Computed values

[r²SCAN] V_N near the SiO2/GaN(1-100) interface, 0.5 Å into the GaN from interface 1, at a site bonded to 3 Ga + 1 Si (remark: one site in one model; one charge is only metastable; the same calculation in HSE06 missed its lab check): energy of the -1/-2 transition level relative to the valence-band edge of GaN = 3.48 eV
[HISS] an N vacancy with added 2 H near the interface of Si3N4 on the polar faces of GaN, 1.5 Å into the amorphous Si3N4 from interface 1, the Ga face, (0001), of GaN against Si3N4 (remark: one site in one model; the same calculation in HSE06 missed its lab check): energy of the +1/-1 transition level relative to the valence-band edge of GaN = 3.14 eV
[HISS] Ga vacancy near the pseudomorphic Al0.5Ga0.5N/GaN(0001) interface, 1.0 Å into the Al0.5Ga0.5N from interface 2, the N face, (000-1), of GaN against Al0.5Ga0.5N, at a site bonded to 4 N (remark: one site in one model; the same calculation in HSE06 missed its lab check): energy of the 0/-1 transition level relative to the valence-band edge of GaN = 1.53 eV, energy of the -1/-2 transition level relative to the valence-band edge of GaN = 2.14 eV, energy of the -2/-3 transition level relative to the valence-band edge of GaN = 2.53 eV
[TASK] V_O near the Al2SiO5/GaN(0001) interface, 4.8 Å into the amorphous Al2SiO5 from interface 2, the N face, (000-1), of GaN against Al2SiO5, at a site bonded to 3 Al (remark: one site in one model; a metastable level in HSE06; not converged with the cell's size; the same calculation in HSE06 missed its lab check): energy of the +1/0 transition level relative to the valence-band edge of GaN = 2.67 eV
[HSE] a Ga vacancy near the interface of HfO2 on GaN(0001), 6.1 Å into the GaN from interface 1, the Ga face, (0001), of GaN against HfO2, at a site bonded to 4 N (remark: one site in one model; this method missed its lab check): energy of the 0/-1 transition level relative to the valence-band edge of GaN = 1.38 eV, thermodynamic transition level (0/-1), energy below the conduction band edge of GaN = 1.83 eV, 0/-1 trap level above the valence band edge of amorphous HfO2 = 2.50 eV, trap depth below the conduction band of amorphous HfO2, 0/-1 transition = 3.05 eV
[HSE] V_N + H near the Al2O3/GaN(0001) interface, 4.1 Å into the GaN from interface 1, the Ga face, (0001), of GaN against Al2O3 (remark: one site in one model; a metastable level; the passivant doesn't stay bonded at the defect; this method missed its lab check): energy of the +2/+1 transition level relative to the valence-band edge of GaN = 2.40 eV